Calculated properties

the gas-phase dissociative ionization e⁻ + SnCl4(py) → SnCl3(py) + Cl⁺ + 2 e⁻ (py: pyridine) was studied in B2GP-PLYP-D3(BJ)//ωB97X-D3(BJ) (remark: not checked against measurements), where its thermochemical threshold energy at 0 K equals 16.20 eV.
the first intermediate in the aqueous cleavage of the B-O bond of B(OH)2-OSi(OH)3 (a cluster model of borosilicate glass) by H3PO4 with H3O⁺ (3 further explicit waters, etchant at 1 mol/L, its parts already together, associative path; at this point: adduct) was studied in B3LYP-D4/C-PCM, where its B-O distance (bond to the leaving group) equals 1.437 Å.
Mg and Ta co-doped wurtzite AlN (16.7% and 8.33% of cation sites, respectively) ((0001) film at +3% biaxial strain, one quasi-random Al36Mg8Ta4N48 cell, single domain) was studied in r2SCAN+rVV10 (remark: not checked against measurements), where its elastic constant C11 equals 298 GPa, its elastic constant C12 equals 102 GPa, its elastic constant C13 equals 111 GPa, its elastic constant C33 equals 193 GPa and its elastic constant C44 equals 118 GPa.
NO adspecies on the Al termination of Al3Ta(110) was studied in detailed balance with unit sticking on RPBE//rev-vdW-DF2 (remark: the same calculation in rev-vdW-DF2 missed its lab check on binding energies), where its log10 of the desorption rate constant in s⁻¹ (200 °C) equals -1.5, its log10 of the desorption rate constant in s⁻¹ (300 °C) equals 1.7 and its log10 of the desorption rate constant in s⁻¹ (400 °C) equals 4.0.
A Ga atom (bonded to 4 O; 3.36 Å from the defect) at interstitial H (charge -1; as H on metal; nearest metals Zn at 1.7 Å, In at 1.9 Å, Zn at 2.6 Å, Zn at 3.4 Å and Ga at 3.4 Å) in amorphous InGaZnO4 was studied in LAK on r2SCAN geometries (remark: such values missed their lab check; a learned potential made the glass; usually not the lowest form at this charge), where its quadrupole coupling C_Q of ⁷¹Ga equals 22.7 MHz.
Within r2SCAN+rVV10 on rescaled rev-vdW-DF2 geometries, Si occupying a single Mo vacancy 2.4 Å below the Mo3Si(110) surface with Si termination (remark: the same calculation in rev-vdW-DF2 missed its lab check on pure metals) is found to have a substitution energy (Si taken from solid Si, Mo returned to solid Mo) of 1.06 eV and a segregation energy (from the like site 4.1 Å deep, negative if this site is favored) of -0.10 eV.
Within ωB97X-D3(BJ), gaseous NbO(OMe)⁻ (quartet, anion of: methoxooxoniobium) (remark: a ground state's spin is unsure) is found to have a Hirshfeld charge on the Nb atom of -0.01 e, a Hirshfeld charge on the lone O on the central Nb of -0.58 e, a Hirshfeld charge on the methoxo ligand of -0.41 e, a Hirshfeld spin population on the Nb atom of 2.94, a Hirshfeld spin population on the lone O on the central Nb of 0.00 and a Hirshfeld spin population on the methoxo ligand of 0.07.
Within PBE0-D3(BJ)//ωB97X-D3(BJ), the gas-phase dissociative electron attachment e⁻ + GeCpMe3 → GeCpMe2⁻ (rearranged) + CH3 (remark: not checked against measurements) is found to have a thermochemical threshold energy at 0 K of 1.65 eV.
Ag at the Σ7 STGB (boundary plane (21-30), tilt axis [0001]) in hcp Ru (substituting for Ru, 3.28 solute atoms per nm²) was studied in LAK + Landauer transport (remark: the same calculation in r2SCAN missed its lab check on pure metals' clean boundaries; may not be converged), where its specific resistance added to the clean boundary's equals 0.235 fΩ m², its specific resistance equals 0.814 fΩ m², its mean electron reflection probability equals 54.4 % and its Landauer conductance per area equals 0.6685 ×10¹⁵ S/m².
Within PBEsol, face-centered cubic La (r2SCAN structure) (remark: the structure isn't fully relaxed; the lattice has imaginary phonons at 295 K in one or more functionals) is found to have a mean Fermi velocity of 4.48 ×10⁵ m/s.
a Si3≡Si• dangling bond near the HfSiO4/Si(001) interface (0.6 Å into the Si from interface 1, the upper (001) face of Si against HfSiO4, total charge 0, reaction: Si• + HF → Si-F + H) was studied in LC-ωPBE (remark: one path at one site in one model; the released atom ends up bonded, not free; not checked against measurements), where its reaction energy (final less initial state) equals 0.69 eV.
The reaction SiH2I2(g) → SiH2I* + I* (dissociative adsorption) at the two atoms of one dimer (bare Ge and bare Ge) on otherwise H-passivated Ge(001)-2×1 surface (2.56 nm² cell) was studied in r2SCAN+rVV10, where its Si-Ge distance at the transition state (a bond that the reaction forms) equals 2.97 Å, its I-Ge distance at the transition state (a bond that the reaction forms) equals 2.80 Å, its Si-I distance at the transition state (a bond that the reaction breaks) equals 2.55 Å and its lower bound on the transition state's imaginary frequency equals 48 cm-1.
Within PBEsol on HSE06 geometries, the (Fe_Ga + H_i) complex in wurtzite GaN (charge +1, spin 5/2, about C3v symmetry, nucleus: Fe with 4 N at 1.91 to 2.21 Å, 1 H at 2.04 Å and 3 Ga at 2.65 Å, part of the defect and with the most spin) is found to have a net spin on the atom (in its Voronoi cell) of 3.642 electrons.
A Zn atom (bonded to 5 O; 3.74 Å from the defect) at an O vacancy (charge +2; the missing O was bonded to 2 Ga and 1 Zn; nearest metals Ga at 1.8 Å, Zn at 2.0 Å, Ga at 2.7 Å, Zn at 3.0 Å and Zn at 3.5 Å) in a-In–Ga–Zn–O with cation ratio In:Ga:Zn = 1:3:6 was studied in HSE06 on r2SCAN geometries (remark: such values missed their lab check; a learned potential made the glass; includes a lasting rearrangement of the glass), where its quadrupole coupling C_Q of ⁶⁷Zn equals 32.2 MHz.
The etch step (*Si)2(*SiCl)SiCl + MeOH(g) → (*Si)2(*SiCl)Si(OCH3) + HCl(g) (MeOH replacing Cl) on Cl-terminated Si(100)-(2×1) (one Cl per dimer atom) (1.18 nm² cell) was studied in r2SCAN+rVV10, where its Si-O distance at the transition state (a bond that the reaction forms) equals 1.86 Å, its Cl-H distance at the transition state (a bond that the reaction forms) equals 2.00 Å, its O-H distance at the transition state (a bond that the reaction breaks) equals 1.00 Å and its Si-Cl distance at the transition state (a bond that the reaction breaks) equals 2.58 Å.
Within r2SCAN+rVV10 + SOC, interstitial S inside the layer in free-standing monolayer TiS3 (remark: the same atoms are lower as another defect; such values missed their lab check) is found to have a transition level above valence band (+2/+1) of -0.56 eV, a transition level below conduction band (+2/+1) of 1.08 eV, a transition level relative to the vacuum level (+2/+1) of -6.15 eV, a transition level above valence band (+1/0) of -0.01 eV, a transition level below conduction band (+1/0) of 0.53 eV and a transition level relative to the vacuum level (+1/0) of -5.59 eV.